First-principles data

Formula  Space group  System  Theory  Remark  Electron affinity (EA) [eV]
cadmium antimonide(001) slab  Pbca  slab thickness = 4.4 Å  DFT (LDA)  -  3.7
cesium iodide  -  (001) slab, with a thickness of about 12 Å  HSE06@PBE  -  1.3
protactinium diantimonide  -  (100) slab, ~9 Å thick, outermost Sb replaced by P  HSEsol  -  4.1
ordered Hf0.5Zr0.5O2(010) slab  Pc  slab thickness = 15.7 Å  DFT-PBEsol  -  3.5
ordered Hf0.75Ti0.25S2  P-3m1  2D sheet, 2L  DFT (LDA)  -  5.8
In3PAs2  Imm2  (010) surface, 12.7 Å film  WC  -  4.0
Bi1 Ir2 Nb1 S8  Pmn2_1  2D sheet, 2L  PBE+D3(BJ)  doubtful  5.6
Mo1 S3 Se1 W1  Pm  2D sheet, 3L  DFT (LDA)  doubtful  5.2